DFT results

We ran r²SCAN on the (100) surface of YMgWO5 in Pbam and found that its VBM depth below vacuum is 4.38 eV.